Computed values

Crystal, Space group, experiment, Theory, Result
potassium vanadium oxide (KV4O8), "Cm, monoclinic", -, PBE+U, net magnetization 0.4 μB per atom
theta-Al2Cu, -, -, WC, D(E) averaged from about 0.4 eV below to about 0.4 eV above EF 0.342 states/eV per atom
Fe2N (diiron nitride), "P-31m, trigonal", "Fe2N (orthorhombic, Pbcn): formation enthalpy -3.8 kJ/mol (298 K)", SevenNet-0 (machine-learned potential), ΔEf -0.1 eV per atom
Li8PbGeO8, Amm2, -, LDA, calculated band gap Eg 1.8 eV